Q: What does r2SCAN meta-GGA give for triclinic YScAg$_{4}$ (space group P$\bar{1}$, #2)?
A: The near-Fermi-level density of states (DOS, window half-width ≈ 0.4 eV) is 0.386 states/eV per atom.

Task: estimate the DFT-LDA result for monoclinic ScOF(010) surface (space group P2$_{1}$/c, #14) (t$_{film}$ = 5.1 Å).
Answer: EA 1.36 eV

Task: estimate the r2SCAN meta-GGA result for orthorhombic CaCu$_{2}$In (space group Pmma, #51).
Answer: lattice constant a 5.151 angstrom, unit-cell edge length b 4.101 angstrom and c-axis lattice parameter 7.226 angstrom

Task: estimate the PET-OMat-S (machine-learned potential) result for a substitutional Ti impurity at the Sc site ($\mathrm{Ti_{Sc}}$) (next to 12 Al, 3 La and 1 Sc) in monoclinic LaSc$_{3}$Al$_{8}$ (space group Cm, #8) (1/9 substitution).
Answer: energy of substitution 0.83 eV

Q: What does HISS give for orthorhombic Sc$_{3}$ZnN(110) surface (space group Cmcm, #63) (t$_{film}$ = 6.3 Å) (remark: doubtful: it includes the strain energy of another functional's geometry)?
A: The specific surface energy is 1.49 J/m^2.

Task: estimate the r2SCAN meta-GGA result for triclinic Ta$_{5}$CrC$_{6}$ (space group P$\bar{1}$, #2).
Answer: lattice constant a 3.143 angstrom, unit-cell edge length b 6.246 angstrom and c-axis lattice parameter 6.999 angstrom

Task: estimate the PET-OMAD-S (machine-learned potential) result for P substituting for Te (site 3 of 3) in Sr2GeTe4 (space group Ama2) (1 in 16).
Answer: energy of substitution 1.51 eV

Task: estimate the r2SCAN meta-GGA result for orthorhombic Pd$_{6}$Al$_{5}$(001) surface (space group Immm, #71) (t$_{film}$ = 12.9 Å).
Answer: near-Fermi-level density of states (DOS, window half-width ≈ 0.2 eV) 0.371 states/eV per atom